1. amorphous SiO$_{2}$ with 4.1 OH/nm², HfI4 adsorbed on a full inhibitor layer of trimethoxy(propyl)silane (bound by Si(nPr)(OMe)3 + H* → SiC5H13O2* + CH4O; 2.8 per nm²), 1.45 nm² supercell: transition-state theory on optB88-vdW//r2SCAN+rVV10 (remark: not checked against measurements; one patch of a glass that a learned potential made; the slab has a lower form; with estimated vibrations) log10 of the rate constant of molecular desorption in s⁻¹ (150 °C) 11.1, log10 of the rate constant of molecular desorption in s⁻¹ (250 °C) 12.4
2. melt-quenched amorphous InGaZnO$_{4}$ (quench rate 270 K/ps), Zn atom (bonded to 3 O; to 4 O without the defect; 2.35 Å from the defect) at an O vacancy holding one H (charge +1; as H on metal; the missing O was bonded to 2 In, 1 Ga and 1 Zn; nearest metals Ga at 1.8 Å, In at 2.2 Å, In at 2.3 Å, Zn at 2.4 Å and In at 3.6 Å): HSE06 on r2SCAN geometries (remark: such values missed their lab check; a learned potential made the glass) quadrupole coupling C_Q of ⁶⁷Zn 47.6 MHz
3. reaction RuCp(CO)* → Ru(CO)* + (Cp)* on Ru(0001): rev-vdW-DF2 (remark: close to its periodic image, so may depend on the cell's size; DFT didn't follow the whole path) Ru-C distance in the transition state (breaking bond) 3.37 Å, magnitude of the transition state's imaginary frequency (rigid slab) 75 cm-1, net Bader charge on the adsorbate in the transition state -0.83 e, zero-point correction to the forward barrier -0.09 eV
4. diamond cubic Si (Fd$\bar{3}$m), $\mathrm{H_{i}}$-$\mathrm{O_{i}}$ complex, charge +1, Cs symmetry, local vibrational mode: the 2nd highest of 4, shared by the defect's O and H: r2SCAN meta-GGA share of the mode's kinetic energy (on the defect's H) 0.69, share of the mode's kinetic energy (on the defect's O) 0.25, share of the mode's kinetic energy (on a Si 1.58 Å from the defect's H) 0.03, share of the mode's kinetic energy (on a Si 1.66 Å from the defect's O) 0.02, angle of the motion from a ⟨111⟩ direction (for the defect's H) 24 degrees